DFT results

thortveitite-type scandium disilicate, [001] axis strained uniaxially by +1% by optB86b-vdW => strain-induced change in total energy 0.536 meV per atom, uniaxial tensile stress (negative in compression) 1.660 GPa
Pt3Ag2Cu [P-3m1], +2% uniaxial strain along [11-20], other dimensions held by PET-MAD-S 1.6 (machine-learned potential) => strain-induced change in total energy 5.198 meV per atom, uniaxial tensile stress (negative in compression) 5.271 GPa
tetragonal Mg$_{2}$AgGaSe$_{4}$ [I$\bar{4}$2m], sheared by +1.12% between the [100] and [001] axes by LDA => strain-induced change in total energy 0.374 meV per atom, shear stress σ$_{s}$ 0.244 GPa
tetragonal AgHg$_{2}$GaTe$_{4}$ [I$\bar{4}$2m], +2.4% biaxial strain parallel to (001) by PBEsol => strain-induced change in total energy 4.665 meV per atom, mean in-plane stress σ$_{∥}$ (positive = tensile) 0.968 GPa